Computed values

We ran a collision-limit estimate on PBE0-D3(BJ) on the gas-phase reaction Ir(Me-amd)3 → Ir(Me-amd)2 + Me-amd (Me-amd: N,N'-dimethylacetamidinato) (remark: not checked against measurements) and found that its log10 of the upper limit to the high-pressure-limit rate constant (s⁻¹) at 200 °C is -9.0, its log10 of the upper limit to the high-pressure-limit rate constant (s⁻¹) at 300 °C is -3.8 and its log10 of the upper limit to the high-pressure-limit rate constant (s⁻¹) at 400 °C is -0.2. We ran a collision-limit estimate on ωB97M(2)//PBE0-D3(BJ) on the gas-phase reaction [Sc(NMe2)3]2 → 2 Sc(NMe2)3 (remark: not checked against measurements) and found that its log10 of the upper limit to the high-pressure-limit rate constant (s⁻¹) at 200 °C is -9.5, its log10 of the upper limit to the high-pressure-limit rate constant (s⁻¹) at 300 °C is -4.5 and its log10 of the upper limit to the high-pressure-limit rate constant (s⁻¹) at 400 °C is -1.0. When the gas-phase reaction SiCl2(OH2) → SiCl2 + H2O is calculated with a collision-limit estimate on CCSD(T)//PBE0-D3(BJ) (remark: not checked against measurements; at the collision or kT/h limit), the log10 of the upper limit to the high-pressure-limit rate constant (s⁻¹) at 300 °C is 13.1 and the log10 of the upper limit to the high-pressure-limit rate constant (s⁻¹) at 400 °C is 13.1. We ran a collision-limit estimate on ωB97M-V//PBE0-D3(BJ) on the gas-phase reaction Mo(nPr)Cl5 → MoCl5 + nPr (remark: not checked against measurements; unsure, as CCSD(T) disagrees; at the collision or kT/h limit) and found that its log10 of the upper limit to the high-pressure-limit rate constant (s⁻¹) at 200 °C is 13.0 and its log10 of the upper limit to the high-pressure-limit rate constant (s⁻¹) at 300 °C is 13.1. We ran a collision-limit estimate on CCSD(T)//PBE0-D3(BJ) on the gas-phase reaction SiMe3(NHMe) → SiMe3 + NHMe (remark: not checked against measurements) and found that its log10 of the upper limit to the high-pressure-limit rate constant (s⁻¹) at 200 °C is -28.0, its log10 of the upper limit to the high-pressure-limit rate constant (s⁻¹) at 300 °C is -19.9 and its log10 of the upper limit to the high-pressure-limit rate constant (s⁻¹) at 400 °C is -14.1. We ran a collision-limit estimate on r2SCAN-D4//PBE0-D3(BJ) on the gas-phase reaction Nb(iBu)Cl4 → NbCl4 + iBu (remark: not checked against measurements) and found that its log10 of the upper limit to the high-pressure-limit rate constant (s⁻¹) at 200 °C is 3.9, its log10 of the upper limit to the high-pressure-limit rate constant (s⁻¹) at 300 °C is 6.8 and its log10 of the upper limit to the high-pressure-limit rate constant (s⁻¹) at 400 °C is 8.8. We ran a collision-limit estimate on r2SCAN-D4//PBE0-D3(BJ) on the gas-phase reaction Zr(OMe)4(OH2) → Zr(OMe)4 + H2O (remark: not checked against measurements) and found that its log10 of the upper limit to the high-pressure-limit rate constant (s⁻¹) at 200 °C is 11.9, its log10 of the upper limit to the high-pressure-limit rate constant (s⁻¹) at 300 °C is 12.6 and its log10 of the upper limit to the high-pressure-limit rate constant (s⁻¹) at 400 °C is 13.1. When the gas-phase reaction Al(SiMe3)3 → Al(SiMe3)2 + SiMe3 is calculated with a collision-limit estimate on ωB97M-V//PBE0-D3(BJ) (remark: not checked against measurements), the log10 of the upper limit to the high-pressure-limit rate constant (s⁻¹) at 200 °C is -12.1, the log10 of the upper limit to the high-pressure-limit rate constant (s⁻¹) at 300 °C is -6.6 and the log10 of the upper limit to the high-pressure-limit rate constant (s⁻¹) at 400 °C is -2.8. We ran a collision-limit estimate on CCSD(T)//PBE0-D3(BJ) on the gas-phase reaction SiMe3I → SiMe3 + I (remark: not checked against measurements) and found that its log10 of the upper limit to the high-pressure-limit rate constant (s⁻¹) at 200 °C is -20.6, its log10 of the upper limit to the high-pressure-limit rate constant (s⁻¹) at 300 °C is -14.1 and its log10 of the upper limit to the high-pressure-limit rate constant (s⁻¹) at 400 °C is -9.6. When the gas-phase reaction CdI → Cd + I is calculated with a collision-limit estimate on ωB97M-V//PBE0-D3(BJ) (remark: not checked against measurements), the log10 of the upper limit to the high-pressure-limit rate constant (s⁻¹) at 200 °C is 3.2, the log10 of the upper limit to the high-pressure-limit rate constant (s⁻¹) at 300 °C is 5.0 and the log10 of the upper limit to the high-pressure-limit rate constant (s⁻¹) at 400 °C is 6.3. We ran a collision-limit estimate on r2SCAN-D4//PBE0-D3(BJ) on the gas-phase reaction InMe2(OtBu) → InMe(OtBu) + Me (remark: not checked against measurements) and found that its log10 of the upper limit to the high-pressure-limit rate constant (s⁻¹) at 200 °C is -7.0, its log10 of the upper limit to the high-pressure-limit rate constant (s⁻¹) at 300 °C is -2.6 and its log10 of the upper limit to the high-pressure-limit rate constant (s⁻¹) at 400 °C is 0.4. We ran a collision-limit estimate on PBE0-D3(BJ) on the gas-phase reaction VOCl3 → VCl3 + O (remark: not checked against measurements) and found that its log10 of the upper limit to the high-pressure-limit rate constant (s⁻¹) at 200 °C is -37.4, its log10 of the upper limit to the high-pressure-limit rate constant (s⁻¹) at 300 °C is -27.7 and its log10 of the upper limit to the high-pressure-limit rate constant (s⁻¹) at 400 °C is -20.9. We ran a collision-limit estimate on PBE0-D3(BJ) on the gas-phase reaction PtI4 → PtI3 + I (remark: not checked against measurements; a species has a lower, rearranged form) and found that its log10 of the upper limit to the high-pressure-limit rate constant (s⁻¹) at 200 °C is 0.9, its log10 of the upper limit to the high-pressure-limit rate constant (s⁻¹) at 300 °C is 3.7 and its log10 of the upper limit to the high-pressure-limit rate constant (s⁻¹) at 400 °C is 5.7. We ran a collision-limit estimate on PBE0-D3(BJ) on the gas-phase reaction WOCl4 → WOCl3 + Cl (remark: not checked against measurements) and found that its log10 of the upper limit to the high-pressure-limit rate constant (s⁻¹) at 200 °C is -13.4, its log10 of the upper limit to the high-pressure-limit rate constant (s⁻¹) at 300 °C is -7.9 and its log10 of the upper limit to the high-pressure-limit rate constant (s⁻¹) at 400 °C is -4.1. We ran a collision-limit estimate on r2SCAN-D4//PBE0-D3(BJ) on the gas-phase reaction YCp2Et → YCp2 + Et (remark: not checked against measurements) and found that its log10 of the upper limit to the high-pressure-limit rate constant (s⁻¹) at 200 °C is -8.9, its log10 of the upper limit to the high-pressure-limit rate constant (s⁻¹) at 300 °C is -4.0 and its log10 of the upper limit to the high-pressure-limit rate constant (s⁻¹) at 400 °C is -0.5. We ran a collision-limit estimate on ωB97M(2)//PBE0-D3(BJ) on the gas-phase reaction Mg(acnac)2 → Mg(acnac) + acnac (acnac: 4-methylamino-3-penten-2-onato) (remark: not checked against measurements) and found that its log10 of the upper limit to the high-pressure-limit rate constant (s⁻¹) at 200 °C is -32.8, its log10 of the upper limit to the high-pressure-limit rate constant (s⁻¹) at 300 °C is -23.4 and its log10 of the upper limit to the high-pressure-limit rate constant (s⁻¹) at 400 °C is -16.8.